At the PBEsol level, the (100) surface of WGeSi [I4mm] (4.9 Å film) shows a mean nearest-neighbor separation of 2.510 Å, a slab thickness d between the centres of the outermost atoms of 3.571 Å and a min. internuclear distance of 2.414 Å.
At the PBEsol level, the (11-20) surface of ZrWC2 [P-6m2] (7.6 Å film) shows a mean nearest-neighbor separation of 2.111 Å, a slab thickness d between the centres of the outermost atoms of 6.371 Å and a min. internuclear distance of 1.982 Å.
According to PBEsol, fcc ruthenium metal(110) surface (6.7 Å film) has a mean nearest-neighbor separation of 2.541 Å, a slab thickness d between the centres of the outermost atoms of 5.042 Å and a min. internuclear distance of 2.521 Å.
According to PBEsol, the (110) surface of Ca3CdO4 [P4/mmm] (4.8 Å film) has a mean nearest-neighbor separation of 2.299 Å, a slab thickness d between the centres of the outermost atoms of 2.463 Å and a min. internuclear distance of 2.270 Å.
At the PBE level, cubic MoNiSi(110) surface [F-43m, cubic] (7.9 Å film) shows a mean nearest-neighbor separation of 2.385 Å, a slab thickness d between the centres of the outermost atoms of 5.947 Å and a min. internuclear distance of 2.332 Å.
At the PBEsol level, cubic AuLiGa(110) surface [F-43m, cubic] (14.9 Å film) shows a mean nearest-neighbor separation of 2.553 Å, a slab thickness d between the centres of the outermost atoms of 13.30 Å and a min. internuclear distance of 2.483 Å.
At the PBEsol level, a (110) film of BP (about 10 Å thick, with Sb for the outermost P) shows a mean nearest-neighbor separation of 1.955 Å, a distance between the outermost atomic planes of 9.150 Å and a nearest-neighbour separation between a substitutional atom and the host film of 2.164 Å.
According to PBE, rutile tungsten dioxide(100) surface [P4$_2$/mnm, tetragonal] (5.0 Å film) has a mean nearest-neighbor separation of 1.949 Å, a slab thickness d between the centres of the outermost atoms of 5.141 Å and a min. internuclear distance of 1.949 Å.
According to PBE, wurtzite indium(III) antimonide(10-10) surface (8.1 Å film) has a mean nearest-neighbor separation of 2.834 Å, a slab thickness d between the centres of the outermost atoms of 6.073 Å and a min. internuclear distance of 2.798 Å.
At the PBE level, MnP-type platinum monogermanide(100) surface [Pnma, orthorhombic] (11.7 Å film) shows a mean nearest-neighbor separation of 2.505 Å, a slab thickness d between the centres of the outermost atoms of 10.84 Å and a min. internuclear distance of 2.464 Å.
At the LDA level, monoclinic ordered Mg$_{0.6}$Zn$_{0.4}$O(100) surface [C2/m, monoclinic] (8.6 Å film) shows a mean nearest-neighbor separation of 1.963 Å, a slab thickness d between the centres of the outermost atoms of 7.626 Å and a min. internuclear distance of 1.852 Å.
At the PBE+D3(BJ) level, a two-dimensional crystal of Janus PtSSe [P3m1, trigonal] (2 layers) shows a mean nearest-neighbor separation of 2.445 Å, a distance between the outermost atomic planes of 7.411 Å and a mean interlayer spacing ⟨d⟩ of 4.864 Å.
At the PBE level, a (11-20)-oriented film of tantalum mononitride (TaN) (about 7 Å thick, with V for the outermost Ta) shows a mean nearest-neighbor separation of 2.103 Å, a distance between the outermost atomic planes of 5.484 Å and a nearest-neighbour separation between a substitutional atom and the host film of 1.973 Å.
According to PBEsol, the (110) surface of Sn7S2Se5 [C2/m] (8.1 Å film) has a mean nearest-neighbor separation of 2.677 Å, a slab thickness d between the centres of the outermost atoms of 7.106 Å and a min. internuclear distance of 2.584 Å.
According to PBE, rhombohedral Li$_2$IrReO$_6$(11-20) surface [R-3, rhombohedral] (7.7 Å film) has a mean nearest-neighbor separation of 1.886 Å, a slab thickness d between the centres of the outermost atoms of 7.805 Å and a min. internuclear distance of 1.742 Å.
At the PBEsol level, the (001) surface of Na4SnS4 [P-421c] (3.5 Å film) shows a mean nearest-neighbor separation of 2.563 Å, a slab thickness d between the centres of the outermost atoms of 2.200 Å and a min. internuclear distance of 2.439 Å.
According to PBE, anti-CdI2-type dititanium oxide(11-20) surface [P-3m1, trigonal] (7.4 Å film) has a mean nearest-neighbor separation of 2.033 Å, a slab thickness d between the centres of the outermost atoms of 5.781 Å and a min. internuclear distance of 1.965 Å.
According to PBE, cubic WAl$_{12}$(001) surface [Im-3, cubic] (3.8 Å film) has a mean nearest-neighbor separation of 2.689 Å, a slab thickness d between the centres of the outermost atoms of 2.730 Å and a min. internuclear distance of 2.680 Å.
At the PBEsol level, WC-type molybdenum phosphide(11-20) surface (9.6 Å film) shows a mean nearest-neighbor separation of 2.404 Å, a slab thickness d between the centres of the outermost atoms of 8.282 Å and a min. internuclear distance of 2.356 Å.
At the r2SCAN level, tetragonal YRh$_2$Si$_2$(100) surface [I4/mmm, tetragonal] (4.0 Å film) shows a mean nearest-neighbor separation of 2.434 Å, a slab thickness d between the centres of the outermost atoms of 2.269 Å and a min. internuclear distance of 2.325 Å.
According to PBEsol, a (001)-oriented surface of monoclinic molybdenum tetraphosphide (MoP$_4$) [C2/c, monoclinic] (10.8 Å film) has a mean nearest-neighbor separation of 2.221 Å, a slab thickness d between the centres of the outermost atoms of 9.110 Å and a min. internuclear distance of 2.183 Å.
At the PBE level, a two-dimensional crystal of Ge$_4$H (with F for the outermost H) shows a mean nearest-neighbor separation of 2.191 Å and a distance between the outermost atomic planes of 14.19 Å.
At the PBEsol level, the (110) surface of chalcopyrite CuGaSe2 [I-42d] (13.8 Å film) shows a mean nearest-neighbor separation of 2.368 Å, a slab thickness d between the centres of the outermost atoms of 12.51 Å and a min. internuclear distance of 2.304 Å.
According to PBE, hexagonal NaGeN(11-20) surface [P6$_3$mc, hexagonal] (9.3 Å film) has a mean nearest-neighbor separation of 2.092 Å, a slab thickness d between the centres of the outermost atoms of 9.187 Å and a min. internuclear distance of 1.834 Å.